DFT results

monoclinic C₃HClS₃ (P2₁/c) | r2SCAN+rVV10 | mean Bader basin volume (C): 10.7 Å³ | mean Bader basin volume (H): 5.5 Å³ | mean Bader basin volume (S): 24.9 Å³ | mean Bader basin volume (Cl): 28.6 Å³
trigonal TbMnInBr₆ (P3̄1c) | r2SCAN+U+rVV10 | mean Bader basin volume (Tb): 16.5 Å³ | mean Bader basin volume (Mn): 12.4 Å³ | mean Bader basin volume (In): 31.2 Å³ | mean Bader basin volume (Br): 39.4 Å³
rhombohedral Li₄Y₃ScTe₈ (R3̄m) | r2SCAN+rVV10 | mean Bader basin volume (Li): 4.3 Å³ | mean Bader basin volume (Y): 16.1 Å³ | mean Bader basin volume (Sc): 12.1 Å³ | mean Bader basin volume (Te): 45.9 Å³
monoclinic Mg₂VO₃(PO₄) (Cm) | DFT-r2SCAN | mean Bader basin volume (Mg): 5.0 Å³ | mean Bader basin volume (V): 6.9 Å³ | mean Bader basin volume (P): 2.7 Å³ | mean Bader basin volume (O): 15.0 Å³
monoclinic La₂Pt₄Ge₃P (Pm) | DFT-r2SCAN | mean Bader basin volume (La): 20.6 Å³ | mean Bader basin volume (Pt): 21.8 Å³ | mean Bader basin volume (Ge): 15.5 Å³ | mean Bader basin volume (P): 15.6 Å³
tetragonal Rh₄PdZn₅ (P4/mmm) | DFT-r2SCAN | mean Bader basin volume (Rh): 16.2 Å³ | mean Bader basin volume (Pd): 16.5 Å³ | mean Bader basin volume (Zn): 10.6 Å³
hexagonal Y₃RuAl₃Ge₂ (P6̄2m) | DFT-r2SCAN | mean Bader basin volume (Y): 15.6 Å³ | mean Bader basin volume (Ru): 34.2 Å³ | mean Bader basin volume (Al): 12.1 Å³ | mean Bader basin volume (Ge): 30.4 Å³
Ba6PtS5 (C2/m) | r2SCAN+rVV10 | mean Bader basin volume (Ba): 27.5 Å³ | mean Bader basin volume (Pt): 40.1 Å³ | mean Bader basin volume (S): 37.0 Å³
orthorhombic LaIr₂Ga₅ (Immm) | DFT-r2SCAN | mean Bader basin volume (La): 22.6 Å³ | mean Bader basin volume (Ir): 23.5 Å³ | mean Bader basin volume (Ga): 15.7 Å³
rhombohedral LaY₂Pt₉ (R3̄m) | DFT-r2SCAN | mean Bader basin volume (La): 20.1 Å³ | mean Bader basin volume (Y): 14.5 Å³ | mean Bader basin volume (Pt): 19.4 Å³
FePd2F8 (C2/m) | r2SCAN+U | mean Bader basin volume (Fe): 7.3 Å³ | mean Bader basin volume (Pd): 13.8 Å³ | mean Bader basin volume (F): 13.2 Å³
rhombohedral TlPbBr₃ (R3c) | r2SCAN+rVV10 | mean Bader basin volume (Tl): 35.5 Å³ | mean Bader basin volume (Pb): 25.5 Å³ | mean Bader basin volume (Br): 41.0 Å³
Li2Cu2HfS4 (C2/m) | DFT-r2SCAN | mean Bader basin volume (Li): 3.9 Å³ | mean Bader basin volume (Cu): 12.6 Å³ | mean Bader basin volume (Hf): 12.1 Å³ | mean Bader basin volume (S): 26.8 Å³
hexagonal MnV₃S₈ (P6₃mc) | DFT-r2SCAN | mean Bader basin volume (Mn): 9.3 Å³ | mean Bader basin volume (V): 8.8 Å³ | mean Bader basin volume (S): 22.8 Å³
falottaite (MnC₂O₄·3H₂O) | r2SCAN+U+rVV10 | mean Bader basin volume (Mn): 10.5 Å³ | mean Bader basin volume (H): 1.8 Å³ | mean Bader basin volume (C): 4.5 Å³ | mean Bader basin volume (O): 17.2 Å³
triclinic Sr₅Mo₂P₇ (P1̄) | r2SCAN+rVV10 | mean Bader basin volume (Sr): 20.1 Å³ | mean Bader basin volume (Mo): 16.9 Å³ | mean Bader basin volume (P): 34.0 Å³
CrPd3H (Pm-3m) | DFT-r2SCAN | mean Bader basin volume (Cr): 11.3 Å³ | mean Bader basin volume (Pd): 16.0 Å³ | mean Bader basin volume (H): 2.6 Å³
orthorhombic ZrTiCo (Imma) | DFT-r2SCAN | mean Bader basin volume (Zr): 16.1 Å³ | mean Bader basin volume (Ti): 12.9 Å³ | mean Bader basin volume (Co): 19.4 Å³
cubic Sr₃Rh₄Ge₄ (I4̄3m) | DFT-r2SCAN | mean Bader basin volume (Sr): 18.9 Å³ | mean Bader basin volume (Rh): 21.4 Å³ | mean Bader basin volume (Ge): 21.6 Å³
hexagonal Tm₅NiPb₃ (P6₃/mcm) | DFT-r2SCAN | mean Bader basin volume (Tm): 18.0 Å³ | mean Bader basin volume (Ni): 22.8 Å³ | mean Bader basin volume (Pb): 39.0 Å³
cubic Sr₂Ge (Fm3̄m) | DFT-r2SCAN | mean Bader basin volume (Sr): 24.7 Å³ | mean Bader basin volume (Ge): 62.3 Å³
monoclinic Sr₂Hf₃O₈ (C2/m) | DFT-r2SCAN | mean Bader basin volume (Sr): 18.0 Å³ | mean Bader basin volume (Hf): 10.2 Å³ | mean Bader basin volume (O): 16.3 Å³
tetragonal RhPdCu (P4/nmm) | DFT-r2SCAN | mean Bader basin volume (Rh): 14.3 Å³ | mean Bader basin volume (Pd): 15.1 Å³ | mean Bader basin volume (Cu): 10.9 Å³
La3BiSe6 (Cmc21) | r2SCAN+rVV10 | mean Bader basin volume (La): 22.2 Å³ | mean Bader basin volume (Bi): 27.9 Å³ | mean Bader basin volume (Se): 35.1 Å³